DFT results

MnCo2Sn (space group Fm-3m) (+0.5% biaxial strain in the (111) plane) was studied in DFT-HSE06, where its calculated band gap equals 0.00 eV.

Within r²SCAN+D4, C2H5Cl (space group P2_1/c) (at 3 GPa) is found to have a calculated band gap of 5.89 eV.

Ga2Al4AsBi5 (space group P3m1) (+1% biaxial strain in the (11-20) plane) was studied in DFT-r2SCAN, where its calculated band gap equals 0.00 eV.

GdCuO2 (space group R-3m) was studied in DD-r²SCANH, where its calculated band gap equals 4.19 eV.

Within vdW-DF3-opt2, La3Cu (space group Pnma) (+1.5% biaxial strain in the (001) plane) is found to have a calculated band gap of 0.00 eV.

Ta2MoSe4Te2 (space group P3m1) was studied in DFT-r2SCAN, where its calculated band gap equals 0.00 eV.

Within DFT-HSE06, BaRhO6Br (space group P312) (on the lattice of BaRhO6I) is found to have a calculated band gap of 1.65 eV.

Within GW (G0W0 from HSE06), C3H5AuClN (space group P21/m) is found to have a calculated band gap of 6.00 eV.

AlW5 (space group C2/m) was studied in DFT-HSE06, where its calculated band gap equals 0.00 eV.

Sc6AlGaO (space group P4/nmm) was studied in HSE03+SOC, where its calculated band gap equals 0.00 eV.

Within N12-SX, ZnGeS3 (space group R-3) is found to have a calculated band gap of 2.06 eV.

Within rMS-RPBEl, NpCuSbO (space group P4/nmm) is found to have a calculated band gap of 0.00 eV.